PBEsol on r2SCAN+rVV10 geometries predicts that a ferroelectric Pca2_1 ZrO2(001) film sandwiched between Ti-terminated TiN(111) electrodes under short-circuit conditions (8 cation planes thick, rock-salt TiN strained to fit the film, abrupt single-domain model, polarization counted from cubic fluorite, with 1/2 O removed and 1/2 F added for each outermost cation at its top interface) (remark: not checked against measurements) has a Eup − E_down per unit area of -0.22 J/m². r²SCAN predicts that an extra Pt atom in amorphous Ti38B25N37 (relaxed from the largest voids, mean over sites) (remark: this method missed its lab check; a learned potential made the glass; other atoms move most in some hops; some hops don't start from their lowest state; single hops understate the barrier to diffusion) has an Em of the easiest single hop of 1.25 eV and a transition-state solution energy for the easiest hop, relative to bulk platinum of 1.75 eV. ωB97M-V with measured sublimation enthalpies and rev-vdW-DF2's formation energy of the solid gives the reaction Cu(acac)2(g) + 3/2 [AlI3]2(g) + 5/2 H2(g) → CuAl(s) + 2 Al(acac)I2(g) + 5 HI(g) (acac: acetylacetonate) (remark: this method missed its lab check) a ΔHr at 298 K of 0.32 eV. r2SCAN+rVV10//rev-vdW-DF2 gives dissociation of adsorbed SiH2Cl2 into SiH2Cl* and Cl* on the Ni/Si-terminated (111) surface of NiSi at a Cp precoverage of 1.9 nm⁻² (1.54 nm² of surface per periodic cell) (remark: the same calculation in rev-vdW-DF2 missed its lab check on clean surfaces' barriers; getting through the layer probably has a higher barrier; only an estimate, as no saddle converged; the top lies below the separated reactants or products) a reverse Ea relative to isolated adsorbed products of 1.61 eV and an apparent activation energy relative to the gas-phase reactant of -0.51 eV. r2SCAN+rVV10 predicts that the reaction Zn(C2H5)2(g) + NH2* → NH(ZnC2H5)* + C2H6(g) (exchange with a surface group; the two bonds swap partners) at a surface Ga atom on otherwise H-covered GaN(0001) (H on three top atoms in four, a neighbouring Ga bears H, 1.05 nm² cell) (remark: the saddle covers only a later part of the step; the surface rearranged as it relaxed) has a d(Zn–N) at the TS (bond formed) of 1.88 Å, a d(C–H) at the TS (bond formed) of 1.31 Å, a R(Zn-C) in the transition-state geometry, bond broken of 3.64 Å, a R(N-H) in the transition-state geometry, bond broken of 1.52 Å and a lower bound on the TS imaginary frequency of 1071 cm^-1. G0W0@ωB97X-D3(BJ)//ωB97X-D3(BJ) gives gaseous SbCl2(NHMe) (name: dichloro(methylamido)antimony) an EB of occupied level 1 (numbered from the HOMO, degenerate levels grouped) of 9.7 eV. PBE0-D3(BJ)/SMD//B3LYP-D4 predicts that the aqueous cleavage of the Si-O bond of Si(OH)3-OPO(OH)2 (a cluster model of phosphosilicate glass) by HF2⁻ with NH4⁺ (3 further explicit waters, etchant at 1 mol/L, its parts already together, associative path) (remark: this method missed its lab check; the change with temperature is unreliable) has a log10 of the pseudo-first-order Eyring rate constant per bond in s⁻¹ at 80 °C and 1 mol/L preassociated etchant of 7.0. PBEsol on r2SCAN geometries predicts that the recoil ejection of H from the surface of hydroxylated monoclinic HfO2(-111), with 2.3 terminal OH, 2.3 bridging OH and 2.3 H2O per nm² (H knocked outward at 0° to the surface normal, no atom higher, 1 H-O bond to the substrate, 1.31 nm² supercell at 0 K) (remark: not checked against measurements) has a single-point removal energy of neutral H with no geometry optimization of 5.32 eV. LAK with a full core hole on r2SCAN geometries predicts that the O atom (of those within 4 Å) whose 1s level changes most at an O vacancy (charge +2) in amorphous In-Ga-Zn oxide (In:Ga:Zn = 5:1:6) (remark: such values missed their lab check; a learned potential made the glass; some sites aren't minima in HSE06; some sites include a lasting rearrangement of the glass) has a mean O K-edge center-of-mass shift with respect to the defect-free structure at the same site, 5 sites bonded to 1 In, 1 Ga and 2 Zn of -0.11 eV and a shift of the intensity-weighted mean energy of the oxygen K-edge absorption from the same atom's defect-free value, averaged across the 5 sites where the absorber is bound to 1 In and 3 Zn of -0.17 eV. harmonic transition-state theory on r2SCAN+rVV10//rev-vdW-DF2 predicts that *SiHCl3 → *SiHCl2 + *Cl on the Si/Ti-terminated Ti5Si3(0001) facet (remark: the same calculation in rev-vdW-DF2 missed its lab check on barriers; the saddle has no imaginary mode on a rigid slab; run without spin, with rev-vdW-DF2's change with spin added; the program warned about an electronic state; the barrier may be too low, as DFT didn't follow the whole path; it probably has a faster way to split) has a log10 of the probability of reaction per surface impingement from the gas at 300 °C of 0.0. RPBE//r2SCAN+rVV10 predicts that the reaction Al(SCH3)2* + F* + CH3SH(g) → Al(SCH3)3* + HF(g) at a top Al atom (originally bonded to 6 F) on sixfold-coordinated site on the α-AlF3 (01-12) surface (simulation cell with a 1.92 nm² cross-section parallel to the surface) (remark: not checked against measurements; a state may be metastable) has a ΔE of ligand uptake of 1.81 eV. r2SCAN-D4/SMD//B3LYP-D4 predicts that the aqueous oxidation of the Si-As bond of SiF3-AsH2 (a cluster model of arsenic-doped silicon) by HO2⁻ (stepwise oxidative pathway, 1 M etchant, 3 added explicit waters) (remark: this method missed its lab check) has an activation free energy at 25 °C (largest rise from the reactants or any earlier minimum) of 23.7 kJ mol⁻¹ and a per-bond log10 TST rate (rate in s⁻¹) for 1 M etchant at T = 25 °C of 8.6.